DFT results

Sb4S3SeTe2 [Pm], sheet, 1 layer by PBE+D3(BJ) (remark: doubtful) => E_vac − E_VBM 5.17 eV